{"compound": "bare Cu(111) versus amorphous SiO2 with 4.1 OH per nm²", "system": "initial uptake of trichloro(cyclopentadienyl)hafnium after the inhibitor acetylacetone (enol) (100 Pa; a full layer wherever it stays), precursor at 10 Pa", "method": "transition-state theory on optB88-vdW//r2SCAN+rVV10 (no better than guessing on published processes)", "remark": "r2SCAN+rVV10 missed its lab check on sticking probabilities; first steps on ideal surfaces, not a film's selectivity; one patch of a glass that a learned potential made; the limits are for a further step that takes 1 s or no time; the slab has a lower form; this approach missed its lab check on selectivity; uptake on Cu(111) is rough; uptake on SiO2 may be too low", "lower limit of the common logarithm of the Cu(111)-to-SiO₂ uptake-rate ratio at 150 °C": -8.7, "lower limit of the common logarithm of the Cu(111)-to-SiO₂ uptake-rate ratio at 250 °C": -9.6, "lower limit of the common logarithm of the Cu(111)-to-SiO₂ uptake-rate ratio at 350 °C": -9.9, "log10(uptake rate on Cu(111) / uptake rate on SiO₂) at 150 °C, upper limit": 0.1, "log10(uptake rate on Cu(111) / uptake rate on SiO₂) at 250 °C, upper limit": 0.7, "log10(uptake rate on Cu(111) / uptake rate on SiO₂) at 350 °C, upper limit": 1.0}